First-principles data

Formula  Symmetry  System  Functional  Remark  Substitution energy [eV]
Zn3Ti2Ge3 (zinc titanium germanide)  C2/m  gallium-for-zinc substitution (next to 6 Ge, 4 Ti and 2 Zn), 1 in 9  DFT (PBEsol)  -  -0.33
zinc silicate phase II  -  antimony-for-zinc substitution, 1 in 8  PBE+D3  doubtful: it includes the strain energy of another functional's geometry  3.67
SbSI  Pnma  Te substituting for I, 1 in 8  DFT (r2SCAN)  doubtful: it includes the strain energy of another functional's geometry  1.60
YGaAl4N6 (yttrium gallium aluminum nitride)  Cm  silicon-for-aluminum substitution (site 2 of 4), 1 in 8  DFT (PBE)  -  2.58
SnSi2Ge3  P3m1  vanadium-for-tin substitution, 1 in 4  PET-OMat-S (machine-learned potential)  -  1.77
ReMoS3Te  P3m1  selenium-for-tellurium substitution, 1 in 4  DFT (PBE)  doubtful: it includes the strain energy of another functional's geometry  -1.06
ordered ThSi0.5Ge0.5O4  I-4m2  boron-for-germanium substitution, 1 in 4  DFT (r2SCAN)  -  0.93
AuCu3-type lanthanum tristannide  -  strontium-for-lanthanum substitution, 1 in 8  SevenNet-l3i5 (machine-learned potential)  -  0.78
indium zinc sulfide (ZnIn2S4)  I41/amd  copper-for-zinc substitution, 1 in 4  DFT (r2SCAN)  doubtful: it includes the strain energy of another functional's geometry  1.82
LiC (lithium carbide)  Immm  magnesium-for-lithium substitution, 1 in 16  optB86b-vdW  doubtful: it includes the strain energy of another functional's geometry  1.10
CuRh2Se4 (copper rhodium selenide)  I41/amd  bismuth-for-selenium substitution, 1 in 16  DFT (r2SCAN)  -  0.90
Sn3Si5  Amm2  In substituting for Sn (site 2 of 3), 1 in 12  DFT (r2SCAN)  -  0.14
BiSbTe3  -  lead-for-bismuth substitution in a sheet, 1 in 4  DFT (PBEsol)  -  0.35
WSiC2  R3m  vanadium-for-tungsten substitution, 1 in 7  PET-OMat-S (machine-learned potential)  -  -0.75
Ga2SeS  P-6m2  Ge substituting for Ga (next to 1 Ga and 3 Se), 1 in 16  DFT-LDA  doubtful: it includes the strain energy of another functional's geometry  1.60
InScO3 (indium scandium oxide)  R3c  lead-for-indium substitution, 1 in 8  AM05  doubtful: it includes the strain energy of another functional's geometry  2.10
Sn2HfS5Se  P3m1  tellurium-for-selenium substitution, 1 in 4  r2SCAN+D3(BJ)  -  0.84
rutile GeO2  P42/mnm  Sb substituting for Ge, under -2% of biaxial strain in the (001) plane, 1 in 8  SevenNet-l3i5 (machine-learned potential)  -  1.87
double perovskite barium ferromolybdate  -  tungsten-for-molybdenum substitution, 1 in 4  RPBE  doubtful: it includes the strain energy of another functional's geometry  -0.86
V3CN2  P-3m1  oxygen-for-carbon substitution, 1 in 4  DFT (PBE)  -  -2.79
LiB2C4  Cmmm  nitrogen-for-boron substitution, 1 in 8  DFT (PBE)  -  -2.44
ordered Sc0.6In0.4N  R-3m  tin-for-indium substitution, 1 in 6  DFT (PBEsol)  doubtful  0.64
In3GaTe4  I-42m  Ge substituting for Ga, 1 in 4  DFT (r2SCAN)  -  1.27
rock salt lead(II) selenide  -  arsenic-for-selenium substitution, 1 in 16  DFT (PBEsol)  doubtful  1.26
alpha-silver aluminum oxide  -  magnesium-for-aluminum substitution, 1 in 7  DFT (r2SCAN)  -  2.64
Ge5Si  R3  indium-for-silicon substitution (site 2 of 2), 1 in 4  DFT (PBE)  -  0.49
ordered In0.25Al0.75As  P-43m  germanium-for-aluminum substitution, 1 in 12  PET-OMat-S+D3(BJ) (machine-learned potential)  -  1.27
VScSe2Te2  P-6m2  antimony-for-selenium substitution, 1 in 8  PET-OMat-S (machine-learned potential)  doubtful: it includes the strain energy of another functional's geometry  1.20
HgBa2CuO4 (mercury barium copper oxide)  P4/mmm  silver-for-copper substitution, 1 in 4  MACE-MPA-0 (machine-learned potential)  -  1.28
A-type Lu2O3  P-3m1  Hf substituting for Lu, under -1.5% of biaxial strain in the (0001) plane, 1 in 12  PET-OMat-S (machine-learned potential)  -  1.19
strontium disilicide (SrSi2)  P4132  aluminum-for-silicon substitution, 1 in 16  PBE+D3  doubtful: it includes the strain energy of another functional's geometry  -0.04
cinnabar mercuric telluride  P3121  vanadium-for-mercury substitution, 1 in 12  DFT (PBE)  -  0.46